DFT results

| formula | case | functional | remark | maximum cross-section σ_max of the 1st of 4 O K-edge absorption peaks [Mb] | σ_abs at O K-edge peak 2 of 4 [Mb] | O K-edge absorption cross section at the 3rd of 4 peaks [Mb] | O K-edge XAS intensity at the top of peak 4 of 4 (as a cross section) [Mb] |
|---|---|---|---|---|---|---|---|
| InGaZnO4 (amorphous) | O atom (neighbours Ga at 1.81 Å (which has 4 O), Zn at 1.96 Å (4 O), In at 2.00 Å (4 O); 2.56 Å from the defect) at an O vacancy (charge +2; the missing O was bonded to 2 In and 1 Zn; nearest metals In at 2.0 Å, In at 2.1 Å, Zn at 2.8 Å, Zn at 3.5 Å and Ga at 3.6 Å), convolved with a 1 eV broadening function, energies calibrated on the observed peak of ZnO | r2SCAN with half a core hole | not checked against measurements; a learned potential made the glass; includes a lasting rearrangement of the glass | 0.42 | 1.04 | 0.95 | 0.48 |